DFT results

Q: What does GGA-PBEsol give for Sc2N (space group P63mc) (+1.2% biaxial strain in the (11-20) plane)?
A: The average volume per atom is 16 A^3/atom.

Task: estimate the MACE-MPA-0 (machine-learned potential) result for Al3Sb2As (space group Cm, #8).
Answer: formation energy -0.2 eV atom⁻¹

Q: What does r2SCAN+rVV10 give for PdO2 (space group P-3m1, #164)?
A: The directionally averaged hole effective mass (harmonic mean) is 3.156 m₀.

Task: estimate the CHGNet 0.3.0 (machine-learned potential) result for A15 SnMo3 (biaxially strained by -3% in the (001) plane).
Answer: strain-induced change in total energy 24.53 meV atom⁻¹ and ⟨σ_∥⟩ (tension positive) -8.284 GPa

Q: What does HSE give for Rb4RuO4 (space group C2/m) (+2.25% shear strain between [100] and [010])?
A: The net magnetic moment μ is 0.2 μB per atom.

Task: estimate the LDA result for Cs2SnCl2Br2 (space group I4/mmm).
Answer: average volume per atom 36 A^3/atom

Q: What does r2SCAN+D3(BJ) give for ordered ZrS0.5Se0.5Te (space group P3m1, #156) (1.5 GPa)?
A: The density of states within about 0.2 eV of the Fermi energy is 0.152 states/eV per atom.

Task: estimate the optB88-vdW result for Al2AgCuTe4 (space group I-4, #82).
Answer: mixing enthalpy with respect to I-42d AgAlTe2 and I-42d CuAlTe2 5.729 meV atom⁻¹